{"compound": "Hf3Te2", "space_group": "I4/mmm", "method": "rev-vdW-DF2", "volume [Å³/atom]": 25}
{"compound": "tetragonal BeGa2GeN4", "space_group": "I-42m", "system": "temperature: 300", "method": "r²SCAN", "lattice thermal conductivity along c at 300 K by the Boltzmann equation in r2SCAN [W/(m K)]": 84.35, "rise in the lattice thermal conductivity in r2SCAN at 300 K with one isotope of each element [%]": 15.4}